DFT results

crystal; space group; method; remark; result
LaScO₃; R3̄c; r2SCAN+rVV10; -; "particle elongation (Gibbs–Wulff construction) 1; flatness of the equilibrium crystal shape 1.083; Wulff area fraction of the main facet family 44 %; Wulff-shape surface energy Σγ_hkl A_hkl/ΣA_hkl 1.42 J m⁻²; energy of formation of a 5 nm nanocrystal -3.727 eV/atom; sphericity Ψ of the equilibrium particle shape 0.94"
Ti₄GeN₂; Cmcm; DFT-r2SCAN; -; "particle elongation (Gibbs–Wulff construction) 1.26; flatness of the equilibrium crystal shape 1.01; Wulff area fraction of the main facet family 57 %; Wulff-shape surface energy Σγ_hkl A_hkl/ΣA_hkl 1.828 J m⁻²; energy of formation of a 5 nm nanocrystal -1.225 eV/atom; sphericity Ψ of the equilibrium particle shape 0.89"
Sc₂SbS; Pnma; r2SCAN+rVV10; -; "particle elongation (Gibbs–Wulff construction) 1.05; flatness of the equilibrium crystal shape 1.03; Wulff area fraction of the main facet family 25 %; Wulff-shape surface energy Σγ_hkl A_hkl/ΣA_hkl 1.13 J m⁻²; energy of formation of a 5 nm nanocrystal -1.459 eV/atom; sphericity Ψ of the equilibrium particle shape 0.96"
Ti2CoNi; P4/mmm; DFT-r2SCAN; -; "particle elongation (Gibbs–Wulff construction) 1; flatness of the equilibrium crystal shape 1; Wulff-shape surface energy Σγ_hkl A_hkl/ΣA_hkl 2.04 J m⁻²; energy of formation of a 5 nm nanocrystal -0.145 eV/atom; sphericity Ψ of the equilibrium particle shape 0.93"
ThIrGa; P6̄2m; DFT-r2SCAN; -; "particle elongation (Gibbs–Wulff construction) 1.06; flatness of the equilibrium crystal shape 1; Wulff area fraction of the main facet family 43.7 %; Wulff-shape surface energy Σγ_hkl A_hkl/ΣA_hkl 1.42 J m⁻²; energy of formation of a 5 nm nanocrystal -0.757 eV/atom; sphericity Ψ of the equilibrium particle shape 0.96"
Ni5O4(AsO4)2; C2/m; DFT-r2SCAN; -; "particle elongation (Gibbs–Wulff construction) 1.08; flatness of the equilibrium crystal shape 1.1; Wulff area fraction of the main facet family 29 %; Wulff-shape surface energy Σγ_hkl A_hkl/ΣA_hkl 1.023 J m⁻²; energy of formation of a 5 nm nanocrystal -1.058 eV/atom; sphericity Ψ of the equilibrium particle shape 0.92"
Ti₃SnO; Cmcm; DFT-r2SCAN; -; "particle elongation (Gibbs–Wulff construction) 1.17; flatness of the equilibrium crystal shape 1.14; Wulff area fraction of the main facet family 52 %; Wulff-shape surface energy Σγ_hkl A_hkl/ΣA_hkl 1.35 J m⁻²; energy of formation of a 5 nm nanocrystal -1.141 eV/atom; sphericity Ψ of the equilibrium particle shape 0.90"
Hf6CoBi2; P-62m; r2SCAN+rVV10; -; "particle elongation (Gibbs–Wulff construction) 1.14; flatness of the equilibrium crystal shape 1; Wulff area fraction of the main facet family 35 %; Wulff-shape surface energy Σγ_hkl A_hkl/ΣA_hkl 1.72 J m⁻²; energy of formation of a 5 nm nanocrystal -0.011 eV/atom; sphericity Ψ of the equilibrium particle shape 0.96"
Ag₂InTe₃; Cc; r2SCAN+rVV10; with most of the surface rearranged; "particle elongation (Gibbs–Wulff construction) 1.05; flatness of the equilibrium crystal shape 1.02; Wulff-shape surface energy Σγ_hkl A_hkl/ΣA_hkl 0.398 J m⁻²; energy of formation of a 5 nm nanocrystal -0.081 eV/atom; sphericity Ψ of the equilibrium particle shape 0.96"
La₃AlO; Pm3̄m; r2SCAN+rVV10; -; "particle elongation (Gibbs–Wulff construction) 1; flatness of the equilibrium crystal shape 1; Wulff area fraction of the main facet family 44 %; Wulff-shape surface energy Σγ_hkl A_hkl/ΣA_hkl 1.153 J m⁻²; energy of formation of a 5 nm nanocrystal -1.257 eV/atom; sphericity Ψ of the equilibrium particle shape 0.95"
HoCoSi₂; Cmcm; DFT-r2SCAN; -; "particle elongation (Gibbs–Wulff construction) 1.1; flatness of the equilibrium crystal shape 1; Wulff area fraction of the main facet family 32 %; Wulff-shape surface energy Σγ_hkl A_hkl/ΣA_hkl 1.63 J m⁻²; energy of formation of a 5 nm nanocrystal -0.559 eV/atom; sphericity Ψ of the equilibrium particle shape 0.96"
CoZn3; I4/mmm; DFT-r2SCAN; -; "particle elongation (Gibbs–Wulff construction) 1; flatness of the equilibrium crystal shape 1.01; Wulff area fraction of the main facet family 41 %; Wulff-shape surface energy Σγ_hkl A_hkl/ΣA_hkl 1.42 J m⁻²; energy of formation of a 5 nm nanocrystal 0.110 eV/atom; sphericity Ψ of the equilibrium particle shape 0.95"
YBe3As3; R-3; r2SCAN+rVV10; -; "particle elongation (Gibbs–Wulff construction) 1.05; flatness of the equilibrium crystal shape 1; Wulff area fraction of the main facet family 58 %; Wulff-shape surface energy Σγ_hkl A_hkl/ΣA_hkl 0.742 J m⁻²; energy of formation of a 5 nm nanocrystal -0.549 eV/atom; sphericity Ψ of the equilibrium particle shape 0.89"
Zr2SiAs3; P-4m2; DFT-r2SCAN; -; "particle elongation (Gibbs–Wulff construction) 1; flatness of the equilibrium crystal shape 1.38; Wulff area fraction of the main facet family 30 %; Wulff-shape surface energy Σγ_hkl A_hkl/ΣA_hkl 1.078 J m⁻²; energy of formation of a 5 nm nanocrystal -0.734 eV/atom; sphericity Ψ of the equilibrium particle shape 0.92"
Ir₂OsTe₈; P1̄; r2SCAN+rVV10; -; "particle elongation (Gibbs–Wulff construction) 1.08; flatness of the equilibrium crystal shape 1.01; Wulff-shape surface energy Σγ_hkl A_hkl/ΣA_hkl 0.972 J m⁻²; energy of formation of a 5 nm nanocrystal -0.054 eV/atom; sphericity Ψ of the equilibrium particle shape 0.95"
Fe₅Ni₃; Cmmm; DFT-r2SCAN; -; "particle elongation (Gibbs–Wulff construction) 1.01; flatness of the equilibrium crystal shape 1.01; Wulff area fraction of the main facet family 36 %; Wulff-shape surface energy Σγ_hkl A_hkl/ΣA_hkl 2.44 J m⁻²; energy of formation of a 5 nm nanocrystal 0.169 eV/atom; sphericity Ψ of the equilibrium particle shape 0.96"
Hf₂ZnN; Cmcm; DFT-r2SCAN; -; "particle elongation (Gibbs–Wulff construction) 1.02; flatness of the equilibrium crystal shape 1.13; Wulff area fraction of the main facet family 29 %; Wulff-shape surface energy Σγ_hkl A_hkl/ΣA_hkl 1.86 J m⁻²; energy of formation of a 5 nm nanocrystal -0.869 eV/atom; sphericity Ψ of the equilibrium particle shape 0.93"
LuFe₁₀Si₂; Immm; DFT-r2SCAN; -; "particle elongation (Gibbs–Wulff construction) 1.008; flatness of the equilibrium crystal shape 1.04; Wulff area fraction of the main facet family 17 %; Wulff-shape surface energy Σγ_hkl A_hkl/ΣA_hkl 2.18 J m⁻²; energy of formation of a 5 nm nanocrystal 0.019 eV/atom; sphericity Ψ of the equilibrium particle shape 0.97"
eta-Ta₂N₃; -; DFT-r2SCAN; -; "particle elongation (Gibbs–Wulff construction) 1.02; Wulff-shape surface energy Σγ_hkl A_hkl/ΣA_hkl 1.961 J m⁻²"
Zr₄Pt₂N; Fd3̄m; DFT-r2SCAN; -; "particle elongation (Gibbs–Wulff construction) 1; flatness of the equilibrium crystal shape 1; Wulff-shape surface energy Σγ_hkl A_hkl/ΣA_hkl 2.151 J m⁻²; energy of formation of a 5 nm nanocrystal -1.029 eV/atom; sphericity Ψ of the equilibrium particle shape 0.99"
In₃BiSe; P2₁/m; r2SCAN+rVV10; -; "particle elongation (Gibbs–Wulff construction) 1.07; flatness of the equilibrium crystal shape 1.165; Wulff area fraction of the main facet family 21 %; Wulff-shape surface energy Σγ_hkl A_hkl/ΣA_hkl 0.42 J m⁻²; energy of formation of a 5 nm nanocrystal -0.116 eV/atom; sphericity Ψ of the equilibrium particle shape 0.93"
double perovskite Sr₂LaBiO₆; -; r2SCAN+rVV10; -; "particle elongation (Gibbs–Wulff construction) 1.01; flatness of the equilibrium crystal shape 1.07; Wulff area fraction of the main facet family 29 %; Wulff-shape surface energy Σγ_hkl A_hkl/ΣA_hkl 1.13 J m⁻²; energy of formation of a 5 nm nanocrystal -2.515 eV/atom; sphericity Ψ of the equilibrium particle shape 0.935"
SrRh₂Ge₂; I4/mmm; DFT-r2SCAN; -; "particle elongation (Gibbs–Wulff construction) 1; flatness of the equilibrium crystal shape 1.43; Wulff area fraction of the main facet family 40.3 %; Wulff-shape surface energy Σγ_hkl A_hkl/ΣA_hkl 1.20 J m⁻²; energy of formation of a 5 nm nanocrystal -0.670 eV/atom; sphericity Ψ of the equilibrium particle shape 0.93"
ThAu₂Al₂; P4/nmm; DFT-r2SCAN; -; "particle elongation (Gibbs–Wulff construction) 1.02; flatness of the equilibrium crystal shape 1; Wulff area fraction of the main facet family 39 %; Wulff-shape surface energy Σγ_hkl A_hkl/ΣA_hkl 1.432 J m⁻²; energy of formation of a 5 nm nanocrystal -0.547 eV/atom; sphericity Ψ of the equilibrium particle shape 0.96"